Simulation summary

Formula & Space group & Case & Method & Remark & Result \\
\hline
MnP-type PdSi & Pnma & (100) surface, 16.6 Å film & PBEsol & - & density of states within about 0.2 eV of the Fermi level 0.352 states/eV per atom \\
GaScMgO$_4$(11$\bar{2}$0) surface & #160 & 6.6 Å thick & RPBE & - & ionization potential 5.62 eV \\
HfSnS2Se2 & Pm & sheet, 2 layers & optB86b-vdW & - & calculated band gap 0.00 eV \\
α-quartz GeO2 & P3121 & (0001) surface, 5.6 Å film & LDA & - & ionization potential 8.20 eV \\
monoclinic GaInO$_3$(100) surface & - & 19.4 Å thick & PBEsol+D3(BJ) & - & ionization potential 6.62 eV \\
L12 Pt$_3$Ti(111) surface & #221 & 13.5 Å thick & PBEsol & - & calculated band gap 0.00 eV \\
VLi$_6$Br$_4$Cl$_4$ & #139 & - & PBE & doubtful: it includes the strain energy of another functional's geometry & energy of mixing from Li6VCl8 and Li6VBr8 in the Fm-3m structure 12.48 meV/atom \\
RuFe(110) surface & #123 & 9.1 Å thick & PBEsol & doubtful & work function 4.99 eV \\